First-principles data

formula, system, functional, remark, Arrhenius activation energy for desorption of the gaseous product at 250 °C [eV], log10 of the desorption rate constant of the gaseous product in s⁻¹ at 250 °C
amorphous Si3N4 with 4.3 NH2 and 4.3 NH per nm², "reaction N-H* + Ru(EtCp)(dmpd) → N-Ru(EtCp)* + Hdmpd (Ru(EtCp)(dmpd) = (2,4-dimethylpentadienyl)(ethylcyclopentadienyl)ruthenium) at a full inhibitor layer of acetic acid (bound by AcOH + NH2* → C2H3O2* + NH3; 4.3 per nm²), 1.16 nm² cell, gas at 10 Pa", transition-state theory on optB88-vdW//r²SCAN+rVV10, not checked against measurements; its edge-sharing tetrahedra may be unusually reactive; one patch of a glass that a learned potential made; the slab has a lower form; with estimated vibrations, 1.00, 10.4
amorphous SiO2 with 4.1 OH per nm², "reaction O-H* + Ru(EtCp)2 → O-Ru(EtCp)* + EtCpH (Ru(EtCp)2 = bis(ethylcyclopentadienyl)ruthenium) at a full inhibitor layer of butanoic acid (bound by nPrCOOH + OH* → C4H7O2* + H2O; 3.4 per nm²), less one molecule per cell,, 1.45 nm² cell, gas at 10 Pa", transition-state theory on rev-vdW-DF2//r²SCAN+rVV10, not checked against measurements; one patch of a glass that a learned potential made; the separated products may be too high; the slab has a lower form; with estimated vibrations, 1.00, 8.1